Computed values

We ran r²SCAN on a Zn atom (bonded to 4 O; 3.36 Å from the defect) at interstitial H (charge -1; as a hydroxyl; nearest metals Ga at 2.4 Å, Zn at 2.6 Å, In at 2.6 Å, Ga at 3.0 Å and Ga at 3.1 Å) in a-InGaZnO4 at a low density of 4.75 g/cm³ (remark: such values missed their lab check; a learned potential made the glass; metals trap two of the electrons, and in HSE06 such forms are almost never as stable as charge +1; includes a lasting rearrangement of the glass) and found that its quadrupole coupling C_Q of ⁶⁷Zn is 6.8 MHz and its field-gradient asymmetry η is 0.42.
We ran HSE06 on r2SCAN geometries on a Ga atom (bonded to 4 O at 1.84 to 1.86 Å) in amorphous In-Ga-Zn oxide (In:Ga:Zn = 4:2:3) (defect-free, quenched sample 6) (remark: such values missed their lab check; a learned potential made the glass) and found that its quadrupole coupling C_Q of ⁷¹Ga is 16.8 MHz.
We ran r2SCAN+rVV10 on tetragonal Hf0.5Zr0.5O2 in P42/nmc with Sc at 6.25% of the cation sites, compensating O vacancies at 1.56% and non-compensating O vacancies at 3.12% of the O sites (stress-free, one quasi-random Hf15Zr15Sc2O61 cell) (remark: not checked against measurements; the tetragonal cell is distorted, and is tetragonal only on average) and found that its Hill bulk modulus is 193 GPa and its Hill shear modulus is 72 GPa.
When one H2 molecule in amorphous SiCN:H with a hydrogen content of 21 at.% (simulation cell Si46N32C26H28) (at one cell's bottleneck, in a ring of 11 Si, 5 C and 6 N atoms, centred 1.87 Å from the nearest atom of the undisturbed glass, closest contact H to H 1.88 Å) is calculated with r2SCAN+rVV10 (remark: not checked against measurements; the glass is a bond-switching model; for the intact gas, which may also react with the glass), the barrier to permeation (highest point of the easiest path through the glass, relative to the free gas) is 0.23 eV, the barrier to diffusion (highest point of the easiest path through the glass, relative to the lowest site) is 0.39 eV and the zero-point correction to the barrier to permeation is 0.11 eV.